Q: What does r2SCAN+D4, averaged at 300 K give for Cu$_{4}$SI$_{2}$ (P$\bar{3}$m1, #164)?
A: The mean hole effective mass m$_{h}$* is 1.00 m_0.

Q: What does HSE06 with spin-orbit coupling give for RbZnSb (P6$_{3}$/mmc, #194)?
A: The valley splitting Δ$_{v}$ of the valence band edge at the HSE06 level is 0.000 meV.

Task: estimate the r2SCAN+rVV10 result for RbPSe$_{2}$F$_{2}$ (C2/c, #15).
Answer: formation energy from the elements -1.61 eV atom⁻¹

Task: estimate the rev-vdW-DF2 result for β-zirconium(II) iodide.
Answer: density 6.01 g/cc and energy relative to competing phases -65 meV per atom

Task: estimate the r²SCAN result for Tm4Pt17Al3 (Pmmm).
Answer: mean atomic volume 16.0 Å3/atom

Task: estimate the r²SCAN result for Nb3GaB4 (Pmmm).
Answer: theoretical energy band gap 0.00 eV

Q: What does r²SCAN give for Bi$_{2}$ZnTiO$_{6}$ (bismuth zinc titanate) (R3, #146)?
A: The magnetic moment per atom is 0.00 Bohr magnetons per atom.

Task: estimate the r²SCAN result for Y$_{2}$Ir (Pnma, #62).
Answer: transport spin polarisation P$_{t}$ (negative for minority spin) 0.0 %, lowest plasma frequency ω$_{p}$ along any direction 1.89 eV, free-carrier plasma frequency along the direction where it is highest 3.47 eV, product of bulk resistivity and electron mean free path 19.3 10⁻¹⁶ Ω m², minimum ρλ over the transport axes 11.8 10⁻¹⁶ Ω m² and resistivity × electron MFP, worst axis 36.2 10⁻¹⁶ Ω m²

Q: What does r²SCAN give for YNiAl4Ge2 (R-3m) (wavelength: 633, thickness: 10)?
A: The plasma energy (minimum over polarisation directions) is 2.70 eV, the optical reflectivity at a wavelength of 633 nm is 48 %, the −Re(ε)/Im(ε) at a wavelength of 633 nm is 0.00, the lightness L* is 77, the CIELAB a* is -3 and the colour coordinate b* is 2.

Task: estimate the HSE06 result for CaBi$_{2}$O$_{4}$ (I4/mmm, #139).
Answer: theoretical energy band gap 1.47 eV

Task: estimate the optB86b-vdW result for NH4(Cl2)2Cl (I-42m).
Answer: theoretical energy band gap 2.23 eV

Task: estimate the r2SCAN+rVV10 result for YHfO$_{2}$N (R3m, #160) (gap: HSE06, wavelength: 589, thickness: 500).
Answer: theoretical Kane energy E$_{P}$ of the lowest direct interband transition 0.05 eV

Q: What does GGA-PBEsol give for Ba$_{2}$Al$_{2}$GeSi (Imm2, #44)?
A: The Allen–Dynes logarithmic average frequency is 9.1 meV, the clean-limit London penetration depth is 82 nm, the ξ$_{clean}$ is 50 nm, the relative spread of the superconducting gap Δ$_{k}$ across the Fermi surface is 33 % and the twice the first moment of the Eliashberg function α²F(ω) is 162 meV².

Task: estimate the r²SCAN result for Ti2CN (I41/amd).
Answer: density 5.16 g/cc, energy relative to competing phases -7 meV per atom, E$_{coh}$ 6.95 eV atom⁻¹ and N(E$_{F}$) 0.31 per eV per atom

Q: What does r²SCAN give for KAl(SeO$_{4}$)$_{2}$ (P$\bar{3}$, #147)?
A: The mean atomic volume is 14.1 Å3/atom.

Q: What does r²SCAN give for ZnBe(SeCN)$_{4}$ (I$\bar{4}$, #82)?
A: The density is 2.88 g/cc, the energy relative to competing phases is 264 meV per atom and the E$_{coh}$ is 4.67 eV atom⁻¹.

Task: estimate the r2SCAN with independent particles and HSE06's gap result for Sn$_{3}$GeTeS$_{3}$ (Pmn2$_{1}$, #31).
Answer: maximum theoretical power conversion efficiency (PCE) of a solar absorber layer 50 nm thick 12.1 %

Q: What does r2SCAN, of the electrons alone, at long wavelengths give for LiSCN (lithium sulfocyanate) (C2/m, #12)?
A: The refraction index is 1.718 and the birefringence Δn is 0.412.

Q: What does r²SCAN give for ScWC$_{2}$ (P6$_{3}$/m, #176)?
A: The formation energy from the elements is -0.47 eV atom⁻¹.

Task: estimate the r²SCAN result for Ba$_{2}$Au$_{2}$SiAs (P$\bar{6}$m2, #187).
Answer: formation energy from the elements -0.86 eV atom⁻¹

Q: What does LDA give for RbIF$_{2}$ (C2/m, #12)?
A: The mean atomic volume is 23.4 Å3/atom.

Task: estimate the r2SCAN+rVV10 result for RbCd$_{2}$SbBr$_{2}$ (P$\bar{4}$m2, #115).
Answer: magnetic moment per atom 0.00 Bohr magnetons per atom

Q: What does r²SCAN give for Sn4Po3Te (Pm-3m)?
A: The modulus of rigidity (G) is 28 GPa and the Young's modulus is 70 GPa.

Task: estimate the r²SCAN result for KNi$_{2}$Te$_{2}$ (I4/mmm, #139).
Answer: solar-weighted absorptance of a planar surface 65 %, −Re(ε)/Im(ε) at a wavelength of 633 nm 0.00, optical reflectivity at a wavelength of 633 nm 27 %, visible light transmittance of a film 10 nm thick 55 %, variation of reflectance R with polarisation at 633 nm 3 points and ratio of the second-largest to the largest principal plasma energy 1

Task: estimate the HSE06 result for KYTe2 (R-3m).
Answer: theoretical minimum direct band gap 3.02 eV

Task: estimate the r²SCAN result for Bi2WO6 (Pca21).
Answer: density 9.29 g/cc and E$_{coh}$ 5.13 eV atom⁻¹
In the lab, it shows a density of 9.5 g/cm³.

Task: estimate the r2SCAN+rVV10 with independent particles and r2SCAN+rVV10's gap, where absorption reaches 1 per μm result for SnAsBr (P$\bar{3}$m1, #164).
Answer: absorption onset (α = 1 μm⁻¹) 1.17 eV

Task: estimate the GGA-PBEsol result for Ba3Al2Si2 (Immm).
Answer: room-temperature resistivity 112.4 μΩ·cm

Task: estimate the r²SCAN result for La$_{5}$ThIn$_{2}$ (I4/mmm, #139).
Answer: density 7.46 g/cc, energy relative to competing phases 47 meV per atom, E$_{coh}$ 4.13 eV atom⁻¹ and N(E$_{F}$) 1.55 per eV per atom

Q: What does rev-vdW-DF2 give for Al$_{2}$I$_{3}$Br$_{3}$ (Cm, #8)?
A: The mean atomic volume is 31.5 Å3/atom.

Task: estimate the r²SCAN result for cubic strontium titanium trioxide.
Answer: hole effective mass in the heaviest direction 1.838 m_0 and separation ΔE between the top valence band and the next lower band at the hole band edge 0.00 eV

Task: estimate the r²SCAN result for Sc2O2Se (P-3m1).
Answer: magnetic moment per atom 0.00 Bohr magnetons per atom